Within rev-vdW-DF2//r2SCAN+rVV10, acetone adsorbed on amorphous HfO2 with 6.7 OH per nm² (1.19 nm² cell) (remark: not checked against measurements; one patch of a glass that a learned potential made) is found to have a molecular ΔE_ads (negative for binding) of -0.89 eV.
Within transition-state theory on optB88-vdW//r2SCAN+rVV10, the reaction O-H* + MoCl5 → O-MoCl4* + HCl at a full inhibitor layer of (dimethylamino)dimethyl(3,3,3-trifluoropropyl)silane (bound by SiMe2(C2H4CF3)(NMe2) + H* → SiC5H10F3* + C2H7N; 2.1 per nm²), less one molecule per cell, on amorphous SiO2 with 4.1 OH per nm² (1.45 nm² cell, gas at 10 Pa) (remark: not checked against measurements; one patch of a glass that a learned potential made; the slab has a lower form; with estimated vibrations) is found to have an Arrhenius parameter Ea for the rate constant from the adsorbed state at 400 °C of 0.84 eV, a lg(k/s⁻¹) for the reaction starting from the adsorbed state, 400 °C of 6.9, a log10(k_−1/s⁻¹) for the reverse step at 400 °C of 8.3 and a lg of the reactive collision probability at the surface at 400 °C of -3.1.
Mo(C6H6)2 adsorbed on a full inhibitor layer of acetylacetone (enol) (bound by Hacac + NH2* → C5H7O2* + NH3; 3.4 per nm²) on amorphous Si3N4 with 4.3 NH2 and 4.3 NH per nm² (1.16 nm² cell) was studied in r2SCAN+rVV10 (remark: not checked against measurements; a structure isn't fully relaxed; one patch of a glass that a learned potential made; the slab has a lower form), where its molecular ΔE_ads (negative for binding) equals -0.62 eV.
Within transition-state theory on HSE06-D3(BJ)//r2SCAN+rVV10, the reaction Si-H* + Hf(NEtMe)4 → Si-Hf(NEtMe)3* + HNEtMe (Hf(NEtMe)4 = tetrakis(ethylmethylamido)hafnium) on dimerized Si(100)-(2×1) slab bearing one NH₂ per dimer along one side of the row and one H per dimer along the other (1.18 nm² cell, gas at 10 Pa) (remark: r2SCAN+rVV10 missed its lab check on sticking probabilities; a lower path may exist; crowded by its periodic images; with estimated vibrations) is found to have a log₁₀ of the net reaction rate per surface site (s⁻¹) at 150 °C, side reactions ignored of -4.7, a log₁₀ of the net reaction rate per surface site (s⁻¹) at 250 °C, side reactions ignored of -4.8, a log₁₀ of the net reaction rate per surface site (s⁻¹) at 350 °C, side reactions ignored of -4.8 and a log₁₀ of the net reaction rate per surface site (s⁻¹) at 450 °C, side reactions ignored of -4.9.
Within r2SCAN+rVV10, HfCl4 adsorbed on a full inhibitor layer of 1,3-diisopropylimidazol-2-ylidene (bound by IiPr → C9H15N2* + ½ H2; 1.9 per nm²), less one molecule per cell, on clean Ru(0001) (1.57 nm² cell) is found to have a shortest adsorbate–surface Cl–Ru distance (Cl of the adsorbate, Ru of the surface) of 2.50 Å, a shortest adsorbate–surface Hf–Ru distance (Hf of the adsorbate, Ru of the surface) of 2.51 Å, a height of the precursor Hf atom above the topmost heavy atom of the undisturbed layer of -1.8 Å and a net charge of the adsorbed molecule by Bader charge analysis of -0.58 e.
Within transition-state theory on r2SCAN+rVV10, the reaction Mo(cht)(CO)3 → C10H7MoO3* + H* (by C-H scission, on the surface's metal atoms; Mo(cht)(CO)3 = tricarbonyl(cycloheptatriene)molybdenum) at a full inhibitor layer of acetylacetone (enol) (bound by Hacac → C5H7O2* + ½ H2; 3.4 per nm²), less one molecule per cell, on bare TiN(100) surface (1.78 nm² cell, gas at 10 Pa) (remark: not checked against measurements; a product has no bond to the surface, and might desorb; an unconfirmed saddle; assumes that the H is carried off; with estimated vibrations) is found to have a log₁₀ of the net reaction rate per surface site (s⁻¹) at 150 °C, side reactions ignored of -21.9, a log₁₀ of the net reaction rate per surface site (s⁻¹) at 250 °C, side reactions ignored of -18.3 and a log₁₀ of the net reaction rate per surface site (s⁻¹) at 350 °C, side reactions ignored of -15.9.
The reaction acetone → acetone* (bound by its C and its O, with one of the surface's OH pulled off it and onto the C in the product's settled form) on a-Al₂O₃ slab with 7.2 surface OH per nm² (1.11 nm² cell) was studied in optB88-vdW//r2SCAN+rVV10 (remark: not checked against measurements; one patch of a glass that a learned potential made; the slab has a lower form), where its reaction energy from the separated reactants to the adsorbed products, with the surface annealed equals -0.77 eV.
The reaction MoCl5 → MoCl4* + Cl* at a full inhibitor layer of pinacolborane (bound by HBpin → BC6H12O2* + ½ H2; 2.6 per nm²) on clean Mo(110) (1.54 nm² cell, gas at 10 Pa) was studied in transition-state theory on r2SCAN+rVV10 (remark: not checked against measurements; each molecule is taken to wait as the bound ion; from a constrained structure, not a true saddle; the top may be a constrained point on the way into the layer; with estimated vibrations), where its lg of the reactive collision probability at the surface at 400 °C equals 0.0.
Within transition-state theory on rev-vdW-DF2//r2SCAN+rVV10, the reaction C4H12NSi* + NH3 → C4H14N2Si + H* at a full inhibitor layer of bis(dimethylamino)dimethylsilane (bound by SiMe2(NMe2)2 → SiC4H12N* + C2H6N*; 1.3 per nm²) on bare TaN(100), cubic phase, distorted (1.54 nm² cell, gas at 10 Pa) (remark: r2SCAN+rVV10 missed its lab check on layers' densities and losses; from a constrained structure, not a true saddle; its electronic state is in doubt; the ideal slab's distortion is peculiar to this cell; with estimated vibrations) is found to have a lg of the reactive collision probability at the surface at 250 °C of -18.7.
Within HSE06-D3(BJ)//r2SCAN+rVV10, the reaction Si-H* + RuCp2 → Si-Ru(C5H5)* + CpH (with further changes of bonds; RuCp2 = bis(cyclopentadienyl)ruthenium) on H-terminated Si₀.₅Ge₀.₅(100)-(2×1) (one H per dimer atom) (1.22 nm² cell) (remark: r2SCAN+rVV10 missed its lab check on barriers; one random arrangement of the alloy) is found to have a transition-state energy relative to the adsorbed state of 1.79 eV and a transition-state energy referenced to the reactants at infinite separation of 1.09 eV.
The reaction C4H7O* + H2O → butanal + OH* at a full inhibitor layer of butanal (bound by butanal → C4H7O* + ½ H2; 6.1 per nm²) on clean Co(0001) (1.47 nm² cell, gas at 10 Pa) was studied in transition-state theory on rev-vdW-DF2//r2SCAN+rVV10 (remark: r2SCAN+rVV10 missed its lab check on layers' densities and losses; a higher saddle may lie on the way; other bonds change too), where its log₁₀ of the net reaction rate per surface site (s⁻¹) at 150 °C, side reactions ignored equals -14.3, its log₁₀ of the net reaction rate per surface site (s⁻¹) at 250 °C, side reactions ignored equals -11.5, its log₁₀ of the net reaction rate per surface site (s⁻¹) at 350 °C, side reactions ignored equals -9.6 and its log₁₀ of the net reaction rate per surface site (s⁻¹) at 450 °C, side reactions ignored equals -8.1.
Within optB88-vdW//r2SCAN+rVV10, HfCl4 adsorbed on a full inhibitor layer of thiophene (bound by thiophene → C4H3S* + ½ H2; 4.7 per nm²), less one molecule per cell, on clean Cu(111) (1.48 nm² cell) (remark: not checked against measurements; the inhibitors move aside, over an unknown barrier) is found to have a molecular ΔE_ads (negative for binding) of -0.43 eV.
The reaction N-H* + Mo(PhEt)2 → N-Mo(PhEt)(PhEt·H)* (Mo(PhEt)2 = bis(ethylbenzene)molybdenum) on amorphous Si2N2O with 1.7 NH2, 3.4 OH and 3.4 NH per nm² (1.18 nm² cell, gas at 10 Pa) was studied in transition-state theory on optB88-vdW//r2SCAN+rVV10 (remark: r2SCAN+rVV10 missed its lab check on sticking probabilities; a lower path may exist; crowded by its periodic images; its edge-sharing tetrahedra may be unusually reactive; one patch of a glass that a learned potential made; the product can fall back, so it assumes a further step that takes 1 s; the slab has a lower form; with estimated vibrations), where its log₁₀ of the net reaction rate per surface site (s⁻¹) at 150 °C, side reactions ignored equals -20.9, its log₁₀ of the net reaction rate per surface site (s⁻¹) at 250 °C, side reactions ignored equals -19.8, its log₁₀ of the net reaction rate per surface site (s⁻¹) at 350 °C, side reactions ignored equals -19.0 and its log₁₀ of the net reaction rate per surface site (s⁻¹) at 450 °C, side reactions ignored equals -18.4.
Within optB88-vdW//r2SCAN+rVV10, triethylaluminium adsorbed on a full inhibitor layer of butanethiol (bound by BuSH → C4H9S* + ½ H2; 6.1 per nm²), less one molecule per cell, on clean W(110) (1.48 nm² cell) (remark: not checked against measurements; its electronic state is in doubt; the reference layer relaxed to a lower form) is found to have a molecular ΔE_ads (negative for binding) of -0.74 eV.
Within transition-state theory on rev-vdW-DF2//r2SCAN+rVV10 (no better than guessing on published processes), the initial uptake of tris(acetylacetonato)ruthenium with no inhibitor on clean Ru(0001) versus hydroxylated monoclinic ZrO₂(1̄11) with bridging OH at 4.5 per nm² (precursor at 10 Pa) (remark: this method missed its lab check on sticking probabilities; first steps on ideal surfaces, not a film's selectivity; the limits are for a further step that takes 1 s or no time; this approach missed its lab check on selectivity; uptake on Ru(0001) may be too high; uptake on ZrO2 may be too high) is found to have a lower bound on the base-10 logarithm of the uptake rate on Ru(0001) relative to ZrO₂ at 150 °C of 4.9, a lower bound on the base-10 logarithm of the uptake rate on Ru(0001) relative to ZrO₂ at 250 °C of 5.8, a lower bound on the base-10 logarithm of the uptake rate on Ru(0001) relative to ZrO₂ at 350 °C of 6.3, an upper end of the range of log10(rate on Ru(0001) / rate on ZrO₂) for uptake at 150 °C of 7.9, an upper end of the range of log10(rate on Ru(0001) / rate on ZrO₂) for uptake at 250 °C of 8.0 and an upper end of the range of log10(rate on Ru(0001) / rate on ZrO₂) for uptake at 350 °C of 8.0.
The reaction Ru(C6H6)(chd·H)* + H2 → Ru(chd·H)(H2)* + C6H6 on amorphous MoO3 with 4.1 OH per nm² (a model of molybdenum's native oxide), carrying the product of O-H* + Ru(C6H6)(chd) → O-Ru(C6H6)(chd·H)* (1.46 nm² cell, gas at 10 Pa) was studied in transition-state theory on HSE06-D3(BJ)//r2SCAN+rVV10 (remark: not checked against measurements; a lower path may exist; from a constrained structure, not a true saddle; its electronic state is in doubt; one patch of a glass that a learned potential made; the precursor's own reaction is doubtful; with estimated vibrations), where its Arrhenius parameter Ea for the rate constant from the adsorbed state at 250 °C equals 1.71 eV, its lg(k/s⁻¹) for the reaction starting from the adsorbed state, 250 °C equals -5.1 and its lg of the reactive collision probability at the surface at 250 °C equals -18.1.